Calculated properties

## ZnIrHf2 (Fm-3m, no. 225)
r²SCAN results
energy of formation: -0.6 eV per atom

## CaGe2O5 (P-1, no. 2)
r²SCAN results
mean surface energy of the equilibrium shape: 1.06 J/m²
share of the equilibrium shape on its main form of face: 35 %
flatness of the equilibrium shape: 1.72
elongation of the equilibrium shape: 1.16
sphericity of the equilibrium shape: 0.86
formation energy of a 5 nm particle: -2.179 eV per atom